Simulation summary

| formula | symmetry | system | functional | remark | log10 of the equilibrium concentration of dissolved I in atoms per host atom at 100 °C | log10 of the equilibrium concentration of dissolved I in atoms per host atom at 400 °C | log10 of the equilibrium concentration of dissolved I in atoms per host atom at 800 °C |
|---|---|---|---|---|---|---|---|
| IrAl | Pm-3m | interstitial I, under 1 bar each of HI and H2, if no compound forms | r²SCAN | not checked against measurements; the real crystal is probably full of vacancies, unlike this ideal one; the small cell strains the interstitial, raising its energy | -200.9 | -113.6 | -73.1 |
| titanium trialuminide (TiAl3) | I4/mmm, tetragonal | I_{i}, I_Al plus the kicked-out Al atom, p_HI = p_H2 = 1 bar, competing compounds not considered | PBEsol on rescaled r²SCAN geometries | not checked against measurements; the lowest interstitial has a host atom off its site, which may take a high barrier to reach; a lower, broken-up form of the interstitial isn't counted | -68.3 | -40.2 | -27.1 |